Computed values

Compound, Space group, System, Method, Density of states within about 0.4 eV of the Fermi level [states/eV per atom]
Ta6AlSiC4, P-6m2, -, PBEsol, 0.320
tetragonal WSi2, I4/mmm, "Ni substituting for Si, 1 in 18", PBE, 0.329
NbMo2, P-3m1, -, r2SCAN, 0.528
cubic Laves phase ZrMo2, -, "neutral Zr monovacancy (VZr), simulation box of 24 atoms", r2SCAN, 0.787